DFT results

Crystal & Space group & Functional & Average distance from Sb to its 2 nearest neighbors [Å] \\
\hline
RbNaCuSb & P2_1/m & DFT (PBEsol) & 2.491 \\
Be4Sn4P4Bi3Sb & P1 & hybrid DFT (HSE06) & 2.482 \\